| Compound | Case | Functional | Remark | Result |
|---|---|---|---|---|
| polar Pca2₁ phase of ZrO$_2$ with 3.12 cat.% Sc and 3.12 cat.% V | fully relaxed, one Zr$_{30}$ScVO$_{64}$ special quasirandom structure (SQS), single-domain, x_1 along the long axis and x_3 along P, with P referenced to fluorite | HSE06 hybrid DFT | not checked against measurements | e33 -1.51 C/m2; e31 -2.45 C/m2; e32 -1.88 C/m2; e15 -0.51 C/m2; e24 0.63 C/m2 |
| polar Pca2₁ phase of ZrO$_2$ with 18.8 cat.% Dy and compensating vacancies on 4.69% of O sites | fully relaxed, one Zr$_{26}$Dy$_6$O$_{61}$ special quasirandom structure (SQS), single-domain, x_1 along the long axis and x_3 along P, with P referenced to fluorite | HSE06 hybrid DFT | not checked against measurements; the polar phase is strongly distorted; a more distorted form of the stress-free polar phase is lower | e33 -0.03 C/m2; e31 0.16 C/m2; e32 -0.31 C/m2; e15 0.16 C/m2; e24 0.73 C/m2 |
| polar Pca2₁ phase of HfO$_2$ with 6.25 cat.% Y and compensating vacancies on 1.56% of O sites | (001) layer strained biaxially by -1%, random alloy modelled by a single Hf$_{30}$Y$_2$O$_{63}$ SQS, no domain walls, long axis as 1 and polarization direction as 3, fluorite taken as the nonpolar reference | r2SCAN+rVV10 | not checked against measurements | e33 -1.09 C/m2; e31 -0.97 C/m2; e32 -1.38 C/m2; e15 -0.08 C/m2; e24 0.68 C/m2 |
| wurtzite AlN co-doped with Mg (16.7% of cation sites) and Si (16.7% of cation sites) | (0001) film, -1% biaxial strain, one Al$_{32}$Mg$_8$Si$_8$N$_{48}$ SQS, single-domain | r2SCAN+rVV10 | not checked against measurements | e33 1.26 C/m2; e31 -0.64 C/m2; e15 -0.38 C/m2; effective thin-film piezoelectric coefficient e$_{31}$,f -1.00 C/m2 |
| wurtzite Al$_{0.67}$Sc$_{0.33}$N with Be on 18.8% of the cation sites and compensating vacancies on 6.25% of the N sites | zero external stress, random alloy modelled by one Al$_{23}$Sc$_{16}$Be$_9$N$_{45}$ SQS, no domain walls | DFT-LDA | not checked against measurements | e33 3.03 C/m2; e31 -0.64 C/m2; e15 -0.08 C/m2; effective thin-film piezoelectric coefficient e$_{31}$,f -3.00 C/m2 |
| polar Pca2₁ phase of ZrO$_2$ with 6.25 cat.% Ga and compensating vacancies on 1.56% of O sites | (001) layer strained biaxially by -1%, random alloy modelled by a single Zr$_{30}$Ga$_2$O$_{63}$ SQS, no domain walls, long axis as 1 and polarization direction as 3, fluorite taken as the nonpolar reference | DFT-LDA | not checked against measurements | e33 -1.00 C/m2; e31 0.12 C/m2; e32 -1.70 C/m2; e15 0.06 C/m2; e24 1.15 C/m2 |
| polar Pca2₁ phase of Hf$_{0.5}$Zr$_{0.5}$O$_2$ with 3.12 cat.% Sr and compensating vacancies on 1.56% of O sites | (111) layer strained biaxially by +1%, random alloy modelled by a single Zr$_{16}$Hf$_{15}$SrO$_{63}$ SQS, no domain walls, long axis as 1 and polarization direction as 3, fluorite taken as the nonpolar reference | GGA-PBEsol | not checked against measurements | e33 -1.28 C/m2; e31 -1.62 C/m2; e32 -1.63 C/m2; e15 -0.30 C/m2; e24 0.65 C/m2 |
| wurtzite GaN co-doped with Mg (12.5% of cation sites) and Hf (12.5% of cation sites) | zero external stress, random alloy modelled by one Ga$_{36}$Mg$_6$Hf$_6$N$_{48}$ SQS, no domain walls | r2SCAN meta-GGA | not checked against measurements | e33 1.42 C/m2; e31 -0.50 C/m2; e15 -0.25 C/m2; effective thin-film piezoelectric coefficient e$_{31}$,f -1.06 C/m2 |
| La-doped wurtzite Al$_{0.67}$Sc$_{0.33}$N with La on 8.33% of cation sites | (0001) film, 0% biaxial strain, one Al$_{28}$Sc$_{16}$La$_4$N$_{48}$ SQS, single-domain | r2SCAN+rVV10 | not checked against measurements | e33 2.40 C/m2; e31 -0.63 C/m2; e15 -0.43 C/m2; effective thin-film piezoelectric coefficient e$_{31}$,f -1.99 C/m2 |
| wurtzite AlN co-doped with Mg (16.7% of cation sites) and Zr (16.7% of cation sites) | (0001) film, -3% biaxial strain, one Al$_{32}$Mg$_8$Zr$_8$N$_{48}$ SQS, single-domain | DFT-LDA | not checked against measurements | e33 1.75 C/m2; e31 -0.78 C/m2; e15 -0.62 C/m2; effective thin-film piezoelectric coefficient e$_{31}$,f -1.54 C/m2 |
| polar orthorhombic (Pca21) Hf0.5Zr0.5O2 with Al on 6.25% of the cation sites, Ga on 6.25% of the cation sites and compensating vacancies on 3.12% of the O sites | stress-free, one quasi-random Hf14Zr14Al2Ga2O62 cell, single domain, axis 1 the long one and 3 along the polarization as counted from fluorite | HSE06 hybrid DFT | not checked against measurements; the polar phase is strongly distorted | e33 -1.37 C/m2; e31 -1.65 C/m2; e32 -1.39 C/m2; e15 -0.22 C/m2; e24 0.57 C/m2 |
| polar Pca2₁ phase of Hf$_{0.5}$Zr$_{0.5}$O$_2$ with 6.25 cat.% Y and compensating vacancies on 1.56% of O sites | (001) layer strained biaxially by +1%, random alloy modelled by a single Hf$_{15}$Zr$_{15}$Y$_2$O$_{63}$ SQS, no domain walls, long axis as 1 and polarization direction as 3, fluorite taken as the nonpolar reference | DFT-LDA | not checked against measurements | e33 -1.75 C/m2; e31 -1.31 C/m2; e32 -1.48 C/m2; e15 -0.22 C/m2; e24 0.64 C/m2 |